Simulation summary

MgZn2P2 (P-3m1) / r2SCAN's bands fitted to HSE06's (with spin-orbit coupling) / input bandgap (HSE06+SOC): 1.22 eV
strontium phosphide (I-42d) / r2SCAN's bands fitted to HSE06's (with spin-orbit coupling) / input bandgap (HSE06+SOC): 0.65 eV
wurtzite cadmium sulfide, temperature: 600, bands: hse06, carriers: electrons, doping: 19 / r2SCAN's bands fitted to HSE06's (with spin-orbit coupling) / input bandgap (HSE06+SOC): 2.21 eV
CdAlON (Pmc2_1) / r2SCAN's bands fitted to HSE06's (with spin-orbit coupling) / input bandgap (HSE06+SOC): 1.92 eV
GaAl2N3 (Cmc2_1), temperature: 600, bands: hse06, carriers: holes, doping: 19 / r2SCAN's bands fitted to HSE06's (with spin-orbit coupling) / input bandgap (HSE06+SOC): 4.78 eV
Sc4SeS5 (C2/m) / r2SCAN's bands fitted to HSE06's (with spin-orbit coupling) / input bandgap (HSE06+SOC): 0.96 eV
Cu2InAlSe2S2 (P1) / r2SCAN's bands fitted to HSE06's (with spin-orbit coupling) / input bandgap (HSE06+SOC): 1.76 eV
foordite tin niobate / r2SCAN's bands fitted to HSE06's (with spin-orbit coupling) / input bandgap (HSE06+SOC): 2.65 eV
Cd2SiS4 (I-4), temperature: 600, bands: hse06, carriers: holes, doping: 19 / r2SCAN's bands fitted to HSE06's (with spin-orbit coupling) / input bandgap (HSE06+SOC): 3.15 eV
Cu2Ga2Se3S (C2) / r2SCAN's bands fitted to HSE06's (with spin-orbit coupling) / input bandgap (HSE06+SOC): 1.52 eV
Na2ZnSiTe4 (I-42m) / r2SCAN's bands fitted to HSE06's (with spin-orbit coupling) / input bandgap (HSE06+SOC): 1.04 eV
tin telluride (Pnma), temperature: 600, bands: hse06, carriers: electrons, doping: 19 / r2SCAN's bands fitted to HSE06's (with spin-orbit coupling) / input bandgap (HSE06+SOC): 0.37 eV